Calculations on Nb_Zr in Zr4RhGe [I422, no. 97] (on 1 of 16 sublattice sites) with HSEsol yield an average DOS within approximately ±0.4 eV of the Fermi level of 0.757 states/eV per atom.